DFT results

DFT-r2SCAN gives CoNiB2 [Amm2] a density of states within about 0.4 eV of the Fermi level of 0.446 states/eV per atom and an energy of mixing from CoB and NiB in the Cmcm structure of 7.004 meV/atom.
PET-OMat-S (machine-learned potential) gives the neutral N interstitial in CaNi8 [I4/mmm, tetragonal] (27-atom supercell, elemental reference states) a formation energy of -0.45 eV.
DFT-HSE06 predicts that a freestanding sheet of CdCl2 has an electron affinity of 3.73 eV.
rev-vdW-DF2 gives LiWF6 [Fm-3m, cubic] (remark: doubtful: the average over energy may be far from the value at the Fermi level itself, and can even change the other way) a density of states within about 0.4 eV of the Fermi level of 0.973 states/eV per atom.
r2SCAN+rVV10 gives WO2 (110) [Fm-3m, cubic] (d_slab = 8.6 Å) a work function of 4.21 eV. In experiments on WO2 (P21/c), the work function is 4.95 eV.
PET-OMat-S (machine-learned potential) predicts that La2Sc2Ge2N [I4/mmm] has an elastic constant C44 of 31.57 GPa, a Poisson's ratio (Hill average) of 0.242, a longitudinal speed of sound in a polycrystal of 4.894 km/s, a transverse speed of sound in a polycrystal of 2.856 km/s and an elastic Debye temperature of 334.9 K.
DFT-HSE06 gives HfNbWC3 (11-20) [P3m1, trigonal] (d_slab = 4.7 Å) (remark: doubtful: it includes the strain energy of another functional's geometry) a surface energy of 3.34 J/m².
MS1 predicts that Pt5ZnAl2 [Cmmm] has a density of states within about 0.4 eV of the Fermi level of 0.200 states/eV per atom.
PBE0-1/3 predicts that neutral Tl on the Ta site in KTl2TaSe4 [I-42m, tetragonal] (supercell size: 32 atoms) has a calculated widest gap near the Fermi level of 2.291 eV.
DFT-PBEsol gives Cs2HgBr [Cmcm] an elastic Debye temperature of 80.67 K.
BEEF-vdW predicts that a substitutional Ta impurity at the Y site (15-fold site) in Y2Co12P7 [P-6, hexagonal] (substitution level 1/4) has a density of states within about 0.4 eV of the Fermi level of 0.703 states/eV per atom, a spin polarisation near the Fermi level of -17.79 % and a largest spin moment on one atom of 1.016 μB.
r2SCAN-L predicts that Pb2HgSnTeSe3 [Pm, monoclinic] (remark: doubtful: it includes the strain energy of another functional's geometry) has a formation energy of -0.41 eV per atom.